amorphous 1:1:2 indium-gallium-zinc oxide, H that isn't a hydroxyl's at an O vacancy holding one H (charge 0; with one electron trapped on metals) / HSE06 on r²SCAN geometries (remark: not checked against measurements; a learned potential made the glass; such forms are almost never the stable ones; some sites may ionize in a larger cell; some sites have a separate and much higher structure than the next lower charge's) / isotropic ¹H hyperfine coupling, mean over the 4 sites where it's bonded to 2 Zn: 20 MHz
low-density amorphous InGaZnO4 (4.75 g/cm³), H atom (neighbours In at 1.90 Å (which has 5 O), In at 1.97 Å (3 O); nearest O at 2.65 and 2.88 Å) at an O vacancy holding one H (charge 0; as H on metal; the missing O was bonded to 2 In and 1 Zn; nearest metals In at 1.6 Å, Zn at 2.4 Å, In at 2.4 Å, Ga at 3.0 Å and In at 3.7 Å) / r²SCAN (remark: not checked against measurements; a learned potential made the glass; it may ionize in a larger cell; this form is never the stable one in HSE06) / ¹H a_iso: 189 MHz / ¹H hyperfine coupling tensor principal component (smallest in magnitude): 184 MHz / principal value of A(¹H) with the second-largest magnitude: 185 MHz / ¹H hyperfine interaction along the principal axis of strongest coupling: 200 MHz
amorphous 10:1:1 indium-gallium-zinc oxide, H atom (neighbours In at 1.98 Å (which has 5 O), In at 2.00 Å (3 O); nearest O at 2.58 and 2.60 Å) at an O vacancy holding one H (charge 0; as H on metal; the missing O was bonded to 4 In; nearest metals In at 1.9 Å, In at 2.0 Å, In at 2.5 Å, In at 2.9 Å and In at 4.1 Å) / r²SCAN (remark: not checked against measurements; a learned potential made the glass; it may ionize in a larger cell; this form is never the stable one in HSE06) / ¹H a_iso: 302 MHz / ¹H hyperfine coupling tensor principal component (smallest in magnitude): 297 MHz / principal value of A(¹H) with the second-largest magnitude: 298 MHz / ¹H hyperfine interaction along the principal axis of strongest coupling: 312 MHz
amorphous 1:3:6 indium-gallium-zinc oxide, H atom (neighbours Zn at 1.66 Å (which has 3 O), Zn at 1.76 Å (3 O); nearest O at 2.67 and 2.84 Å) at an O vacancy holding one H (charge 0; as H on metal; the missing O was bonded to 1 Ga and 3 Zn; nearest metals Zn at 1.8 Å, Zn at 2.0 Å, Ga at 2.2 Å, Zn at 2.5 Å and Zn at 3.2 Å) / HSE06 on r²SCAN geometries (remark: not checked against measurements; a learned potential made the glass; this form is never the stable one in HSE06) / ¹H a_iso: 57.1 MHz / ¹H hyperfine coupling tensor principal component (smallest in magnitude): 53.3 MHz / principal value of A(¹H) with the second-largest magnitude: 53.5 MHz / ¹H hyperfine interaction along the principal axis of strongest coupling: 64.6 MHz
In-Zn-O in the amorphous phase (In:Zn at. ratio 2:1), H atom (neighbours Zn at 1.77 Å (which has 4 O), In at 2.02 Å (5 O), In at 2.14 Å (4 O); nearest O at 2.35 and 2.55 Å) at an O vacancy with one H 3.1 Å away (charge 0; as H on metal; the missing O was bonded to 3 In and 1 Zn; the metals nearest to the vacant site are In at 1.8 Å, In at 2.2 Å, In at 2.2 Å, In at 3.4 Å and In at 3.5 Å) / LAK on r²SCAN geometries (remark: not checked against measurements; a learned potential made the glass; the structure isn't a minimum in HSE06; this form is never the stable one in HSE06) / ¹H a_iso: 104 MHz / ¹H hyperfine coupling tensor principal component (smallest in magnitude): 102 MHz / principal value of A(¹H) with the second-largest magnitude: 104 MHz / ¹H hyperfine interaction along the principal axis of strongest coupling: 107 MHz
Ga-Zn-O in the amorphous phase (Ga:Zn at. ratio 1:5), H atom (neighbours Zn at 1.65 Å (which has 2 O), Zn at 1.79 Å (3 O); nearest O at 2.67 and 2.68 Å) at an O vacancy holding one H (charge 0; as H on metal; the missing O was bonded to 1 Ga and 3 Zn; nearest metals Zn at 1.6 Å, Ga at 1.9 Å, Zn at 2.3 Å, Zn at 2.3 Å and Ga at 3.2 Å) / r²SCAN (remark: not checked against measurements; a learned potential made the glass; it may ionize in a larger cell; this form is never the stable one in HSE06) / ¹H a_iso: 210 MHz / ¹H hyperfine coupling tensor principal component (smallest in magnitude): 205 MHz / principal value of A(¹H) with the second-largest magnitude: 207 MHz / ¹H hyperfine interaction along the principal axis of strongest coupling: 216 MHz
amorphous 1:2:1 indium-gallium-zinc oxide, H atom (neighbours Ga at 1.56 Å (which has 3 O); nearest O at 2.73 and 2.87 Å) at an O vacancy holding one H (charge 0; as H on metal; the missing O was bonded to 1 In and 2 Ga; nearest metals Ga at 1.8 Å, Ga at 2.3 Å, Ga at 3.1 Å, In at 3.4 Å and Ga at 3.5 Å) / HSE06 on r²SCAN geometries (remark: not checked against measurements; a learned potential made the glass; this form is never the stable one in HSE06) / ¹H a_iso: 10.3 MHz / ¹H hyperfine coupling tensor principal component (smallest in magnitude): 7.6 MHz / principal value of A(¹H) with the second-largest magnitude: 7.9 MHz / ¹H hyperfine interaction along the principal axis of strongest coupling: 15.3 MHz
In-Ga-O in the amorphous phase (In:Ga at. ratio 3:1), H atom (neighbours Ga at 1.54 Å (which has 3 O); nearest O at 2.27 and 2.75 Å) at an O vacancy holding one H (charge 0; as H on metal; the missing O was bonded to 2 In and 1 Ga; nearest metals In at 2.0 Å, Ga at 2.2 Å, Ga at 2.9 Å, In at 3.3 Å and In at 3.6 Å) / LAK on r²SCAN geometries (remark: not checked against measurements; a learned potential made the glass; it may ionize in a larger cell; this form is never the stable one in HSE06) / ¹H a_iso: 36.9 MHz / ¹H hyperfine coupling tensor principal component (smallest in magnitude): 32.6 MHz / principal value of A(¹H) with the second-largest magnitude: 33.8 MHz / ¹H hyperfine interaction along the principal axis of strongest coupling: 44.1 MHz
amorphous 2:3:1 indium-gallium-zinc oxide, H atom (neighbours Zn at 1.69 Å (which has 3 O), Ga at 1.76 Å (4 O); nearest O at 2.56 and 2.65 Å) at an O vacancy holding one H (charge 0; as H on metal; the missing O was bonded to 1 In, 1 Ga and 1 Zn; nearest metals Ga at 1.9 Å, Zn at 2.0 Å, In at 2.1 Å, In at 3.2 Å and In at 3.2 Å) / LAK on r²SCAN geometries (remark: not checked against measurements; a learned potential made the glass; it may ionize in a larger cell; this form is never the stable one in HSE06) / ¹H a_iso: 61.7 MHz / ¹H hyperfine coupling tensor principal component (smallest in magnitude): 54.2 MHz / principal value of A(¹H) with the second-largest magnitude: 55.9 MHz / ¹H hyperfine interaction along the principal axis of strongest coupling: 75.0 MHz
amorphous 1:4:1 indium-gallium-zinc oxide, H atom (neighbours Ga at 1.64 Å (which has 3 O), In at 2.20 Å (5 O); nearest O at 2.59 and 2.75 Å) at an O vacancy holding one H (charge 0; as H on metal; the missing O was bonded to 1 In and 2 Ga; nearest metals Ga at 1.7 Å, Ga at 1.9 Å, In at 2.4 Å, Ga at 3.4 Å and Zn at 3.5 Å) / r²SCAN (remark: not checked against measurements; a learned potential made the glass; it may ionize in a larger cell; this form is never the stable one in HSE06) / ¹H a_iso: 109 MHz / ¹H hyperfine coupling tensor principal component (smallest in magnitude): 103 MHz / principal value of A(¹H) with the second-largest magnitude: 105 MHz / ¹H hyperfine interaction along the principal axis of strongest coupling: 119 MHz